(101) face of alpha-cristobalite SiO2 carrying 4.9 hydroxyls per square nanometre as single silanols, surface O atom (bonded to Si, and to Si of the adsorbate; 0.3 Å below the adsorbate-free surface's top heavy atom) beside the adsorbed product of the step O-H* + Si(nPr)Cl3 → O-Si(nPr)Cl2* + HCl, adsorbate coverage of 0.61 per nm² | HSE06 ΔSCF on r²SCAN+rVV10 geometries (remark: its lab check passed, but had no case like this; the product may have lower forms) | O 1s binding energy (referenced to the vacuum level of the adsorbate-free surface, calibrated to one measured line): 538.14 eV | O 1s binding energy shift relative to the substrate peak: 0.19 eV
hydroxylated (-111) face of monoclinic-phase ZrO2 bearing 4.5 bridging OH groups per square nanometer, surface O atom (bonded to Zr, and to Zr of the adsorbate; 0.6 Å above the adsorbate-free surface's top heavy atom) beside the adsorbed product of the step (O)2Zr(NMe2)2* + H2O → (O)2Zr(NMe2)(OH)* + HNMe2 (earlier: Zr(NMe2)4 binds at O-H and loses NMe2 as HNMe2, then the grafted group loses NMe2 as HNMe2 to another O-H), adsorbate coverage of 0.75 per nm² | HSE06 ΔSCF on r²SCAN+rVV10 geometries (remark: its lab check passed, but had no case like this; the product may have lower forms) | O 1s binding energy (referenced to the vacuum level of the adsorbate-free surface, calibrated to one measured line): 533.75 eV | O 1s binding energy shift relative to the substrate peak: -0.88 eV
bare α-Al2O3(0001), O atom (bonded to H and C; donating an H bond to O) of intact adsorbed hexafluoroacetylacetone (enol), coverage 0.73 per nm² | r²SCAN ΔSCF on r²SCAN+rVV10 geometries (remark: its lab check passed, but had no case like this; at best metastable, as a reacted form is lower; a bond of the surface opens) | O 1s binding energy (referenced to the vacuum level of the adsorbate-free surface, calibrated to one measured line): 538.73 eV | O 1s binding energy shift relative to the substrate peak: 3.39 eV | initial-state contribution to the O 1s core-level shift relative to the substrate peak: 2.54 eV | final-state contribution to the O 1s core-level shift relative to the substrate peak: 0.85 eV
(-111)-oriented monoclinic HfO2 after surface hydroxylation (2.3 × 10¹⁴ terminal and 2.3 × 10¹⁴ bridging OH groups/cm²), surface O atom (bonded to Hf, and to Hf of the adsorbate; accepting an H bond from O; level with the adsorbate-free surface's top heavy atom) beside the adsorbed product of the step O-Hf(OMe)3* + H2O → O-Hf(OH)(OMe)2* + MeOH (earlier: Hf(OMe)4 monomer binds at O-H and loses OMe as MeOH), adsorbate coverage of 0.76 per nm² | r²SCAN ΔSCF on r²SCAN+rVV10 geometries (remark: its lab check passed, but had no case like this; the product may have lower forms) | O 1s binding energy (referenced to the vacuum level of the adsorbate-free surface, calibrated to one measured line): 535.08 eV | O 1s binding energy shift relative to the substrate peak: -0.12 eV | initial-state contribution to the O 1s core-level shift relative to the substrate peak: -0.29 eV | final-state contribution to the O 1s core-level shift relative to the substrate peak: 0.17 eV
clean Ru(0001) surface, O atom (in C4CrO4; bonded to C; one of 2 alike) of reacted Cr(CO)6 (split into C4CrO4 (on Ru) and 2 × CO (on Ru)), adsorbate coverage of 0.99 per nm² | RPBE ΔSCF on r²SCAN+rVV10 geometries (remark: its lab check passed, but had no case like this; other products may be lower; a charge-transfer final state, so the main line may lie higher) | O 1s binding energy (referenced to the Fermi level, calibrated to one measured line): 531.75 eV
clean amorphous InGaZnO4, O atom (bonded to C, and to Zn of the surface) of intact adsorbed acetic acid, adsorbate coverage of 0.86 per nm² | r²SCAN ΔSCF on r²SCAN+rVV10 geometries (remark: its lab check passed, but had no case like this; one small patch, and a learned potential made the glass; at best metastable, as a reacted form is lower) | O 1s binding energy (referenced to the vacuum level of the adsorbate-free surface, calibrated to one measured line): 537.98 eV | O 1s binding energy shift relative to the substrate peak: 1.94 eV | initial-state contribution to the O 1s core-level shift relative to the substrate peak: 0.59 eV | final-state contribution to the O 1s core-level shift relative to the substrate peak: 1.35 eV